formula	system	functional	remark	result
amorphous Ga-Zn-O with Ga:Zn = 1:5	60 Zn atoms, defect-free, quenched sample 5	r2SCAN with semicore states	such values missed their lab check; a learned potential made the glass	mean absolute C_Q(⁶⁷Zn) (all sites) 24.0 MHz; mean absolute ⁶⁷Zn C_Q of the 52 ZnO4 sites 23.5 MHz; mean absolute ⁶⁷Zn C_Q of the 6 ZnO5 sites 19.5 MHz
In-Ga-Zn oxide (amorphous, 1:1:2 metal atomic ratio)	36 Zn atoms, defect-free, quenched sample 7	LAK on r2SCAN geometries	such values missed their lab check; a learned potential made the glass	mean absolute C_Q(⁶⁷Zn) (all sites) 25.2 MHz; mean absolute ⁶⁷Zn C_Q of the 33 ZnO4 sites 24.8 MHz
In-Ga-Zn oxide (amorphous, 4:1:1 metal atomic ratio)	12 Zn atoms, defect-free, quenched sample 6	r2SCAN with semicore states	such values missed their lab check; a learned potential made the glass	mean absolute C_Q(⁶⁷Zn) (all sites) 20.7 MHz; mean absolute ⁶⁷Zn C_Q of the 9 ZnO4 sites 21.9 MHz; mean absolute ⁶⁷Zn C_Q of the 3 ZnO5 sites 17.1 MHz
amorphous Ga-Zn-O with Ga:Zn = 2:1	defect-free	r2SCAN with semicore states	such values missed their lab check; a learned potential made the glass	highest average absolute ⁶⁷Zn quadrupole coupling constant C_Q of 8 quenched models 26.5 MHz; 1σ configurational spread of the mean ⁶⁷Zn quadrupole coupling magnitude C_Q among 8 quenched configurations 2.1 MHz; gallium-71 mean absolute C_Q (average of 8 quenched samples) 17.4 MHz; gallium-71 mean absolute C_Q (min of 8 quenched samples) 16.4 MHz; gallium-71 mean absolute C_Q (max of 8 quenched samples) 18.3 MHz; 1σ quench-to-quench scatter of the mean absolute C_Q of ⁷¹Ga (8 quenched samples) 0.9 MHz